According to rMS-RPBEl, Ag3Zn3Au2La4 (No. 42) (remark: doubtful: it includes the strain energy of another functional's geometry) has an energy of mixing from La2AuAg3 and La2AuZn3 in the Pmm2 structure of -17.97 meV/atom.